DFT results

PBEsol run on RhAl5 in Amm2, +1.5% [010] uniaxial strain finished: density of electronic states g(E) within roughly 0.2 eV on either side of the Fermi level = 0.389 states/eV per atom, strain energy E_s = 1.397 meV per atom, uniaxial normal stress (compression negative) = 2.099 GPa
PBE run on Cr2AuPb2 in I41/amd finished: average volume per atom = 23.2 Å3/atom
WC run on Li2CuSb in Fm-3m finished: calculated energy gap = 0.00 eV
PBEsol run on Mn3Co2NiPb6 in Cmmm (remark: doubtful: the average over energy may be far from the value at the Fermi level itself, and can even change the other way) finished: density of electronic states g(E) within roughly 0.4 eV on either side of the Fermi level = 0.736 states/eV per atom